Computed values

1. K₂OsBr₆ (dipotassium hexabromoosmate) [C2/m, monoclinic], (110) face, film thickness 5.9 Å: mBEEF (remark: doubtful: it includes the strain energy of another functional's geometry) surface energy 0.08 J/m²
2. Mo₄Nb₃Ti [Pmmm, orthorhombic]: LDA (remark: doubtful: it includes the strain energy of another functional's geometry) formation energy -0.09 eV per atom
3. MnK₂I₅Cl [I4mm, tetragonal]: N12 (remark: doubtful: the cell and its end members may not have kept one structure) energy of mixing from K2MnCl6 and K2MnI6 in the Fm-3m structure 5.216 meV/atom
4. Ni₄Nb₂TaHfSi₈ [I4mm, tetragonal]: HSE06 theoretical band gap 0.00 eV
5. Al₃Co₂RhHf₃ [P6̄2m, hexagonal], (101̄0) face, film thickness 17.8 Å: r²SCAN theoretical band gap 0.00 eV
6. calcium titanate-type magnesium aluminium oxide, substitutional iron impurity at the magnesium site, substitution level 1/6: TASK net spin moment of the cell 3.959 μB, largest spin moment on one atom 3.691 μB
7. AuAgB₂O₄ [C2, monoclinic]: HSE06+D3 (remark: doubtful: the cell and its end members may not have kept one structure) energy of mixing from AgBO2 and AuBO2 in the C2/c structure -18.82 meV/atom
8. SiSbSe₃ [R3̄, rhombohedral]: r²SCAN+D3(BJ) mean electron effective mass 0.18 electron masses